Ru self-diffusion along the Σ7 (21-30)[0001] symmetric tilt grain boundary in hcp Ru | RPBE (remark: the same calculation in r2SCAN missed its lab check) | V_Ru migration barrier along [0001] 1.09 eV | V_Ru migration barrier along [45̄10] 1.83 eV | Ru SIA migration energy along [0001] 0.70 eV